crystal; space group; case; method; remark; result
AuAl; -; (001) surface slab, ~12 Å thick, outermost Al replaced by Ge; PBEsol; -; mean density of states in a window of roughly ±0.2 eV centred on EF 0.315 states/eV per atom
B20 NiSi; P213; Bi substituting for Si, 25% Bi; LAK; -; mean density of states in a window of roughly ±0.4 eV centred on EF 0.438 states/eV per atom
Pb₃SnO₄; No. 6; two-dimensional crystal, 2 layers thick; HSE06; -; calculated energy gap 2.41 eV
TiTaW₂; No. 35; -; PET-OMAD-S (machine-learned potential); -; formation energy from the elements 0.00 eV/atom
Nb₂As₃P(0 1 0) slab; No. 8; 5.0 Å slab; r²SCAN; -; work function φ 4.38 eV
NbAl₁₂; No. 204; neutral Al vacancy, supercell of 26 atoms, under aluminum-rich conditions; PET-OMat-S (machine-learned potential); -; energy of formation 1.47 eV
HfTi₃Si₄; No. 6; Al substituting for Si (site 1 of 4), Al doping level: 12.5%; r²SCAN; -; mean density of states in a window of roughly ±0.4 eV centred on EF 0.415 states/eV per atom
Mg₃SeTe₂(101̄0) slab; No. 186; 7.8 Å slab; vdW-DF2; -; ionization potential (IP) 5.75 eV
Pt₂Pd₄GeSi₂(1 1 0) slab; No. 38; 6.9 Å slab; PBE; -; surface energy 1.32 J m-2
HfTi₂N₃; No. 71; -; PET-MAD-S 1.6 (machine-learned potential); -; "Hill shear modulus 141.3 GPa; Hill Young's modulus EH 353.7 GPa; maximum zone-centre phonon frequency ω_max of the modelled cell 563.9 cm^-1; energy of mixing ΔE_mix (reference states: HfN and TiN, both in space group Fm3̄m) 9.882 meV per atom; VRH Poisson's ratio 0.252; longitudinal wave velocity of the polycrystalline aggregate 7.083 km s⁻¹"
VCrSe₂; No. 164; -; PBEsol; "not the ground state; without LO-TO splitting"; highest optical phonon frequency at Γ 234 cm^-1
NbAsP(1 0 0) slab; No. 12; 16.1 Å slab; PW91; doubtful: it includes the strain energy of another functional's geometry; surface energy 1.46 J m-2